First-principles data

## VTaNb₂N₄ in P-6m2, ordered P-6m2 structure with 18% unlike-atom pairs
PET-OMat-S (machine-learned potential) results
energy difference ΔE with respect to the P3m1 arrangement having 9% dissimilar-atom pairs: 1.606 meV atom⁻¹

## Cr₂WMoN₄ in P3m1, ordered P3m1 structure with 4% unlike-atom pairs
DFT-LDA results
remark: doubtful: it includes the strain energy of another functional's geometry
energy difference ΔE with respect to the P3m1 arrangement having 9% dissimilar-atom pairs: 3.749 meV atom⁻¹